Calculated properties

[r2SCAN] ZrAuZn11 (space group C2/m): unscreened free-carrier plasma energy ħω_p = 5.02 eV, smallest principal Drude plasma energy ħω_p = 4.17 eV, first (lowest) plasmon energy = 12.91 eV, localized surface plasmon resonance quality factor −ε1/ε2 at 633 nm = 0.02, total solar absorptance of an opaque surface = 37 %, visible light transmittance of a 10 nm film = 19 %
[r2SCAN] Sc2Mg2Hf3 (space group Cmmm): unscreened free-carrier plasma energy ħω_p = 2.96 eV, smallest principal Drude plasma energy ħω_p = 2.05 eV, first (lowest) plasmon energy = 14.18 eV, localized surface plasmon resonance quality factor −ε1/ε2 at 633 nm = 0.61, total solar absorptance of an opaque surface = 35 %, visible light transmittance of a 10 nm film = 30 %
[r2SCAN] antiperovskite Sc3InB (space group Pm-3m): unscreened free-carrier plasma energy ħω_p = 2.76 eV, first (lowest) plasmon energy = 7.67 eV, total solar absorptance of an opaque surface = 51 %, visible light transmittance of a 10 nm film = 28 %, absorptive part ε2 of the interband dielectric function averaged from 800 to 2500 nm = 23
[r2SCAN] Nb3W4Cr (space group P4/mmm): unscreened free-carrier plasma energy ħω_p = 6.91 eV, smallest principal Drude plasma energy ħω_p = 5.91 eV, first (lowest) plasmon energy = 23.97 eV, localized surface plasmon resonance quality factor −ε1/ε2 at 633 nm = 0.15, total solar absorptance of an opaque surface = 34 %, visible light transmittance of a 10 nm film = 16 %